DFT results

1. Si(100)-(2×1), with one Br on each dimer atom, one impact of a neutral 50 eV Ar atom, incident along the normal, on a line that passes 0.93 Å from Br 2.1 Å above the top and 0.70 Å from Si at the top, slab at 0 K, at the moment of the greatest force on the projectile: r²SCAN+rVV10 on r²SCAN geometries (remark: not checked against measurements; one trajectory, not a mean) potential energy relative to the slab at rest and the projectile at infinity 22.38 eV
2. (101) surface of α-cristobalite SiO2 with a single-silanol density of 4.9 per nm², one impact of a neutral 50 eV Ar atom, incident along the normal, aimed at a point 0.1 Å from the highest Si atom, on a line that passes 0.87 Å from O at the top and 1.68 Å from H 0.1 Å above the top, slab at 0 K, at the moment of the greatest force on the projectile: RPBE on r²SCAN geometries (remark: not checked against measurements; one trajectory, not a mean) potential energy relative to the slab at rest and the projectile at infinity 17.19 eV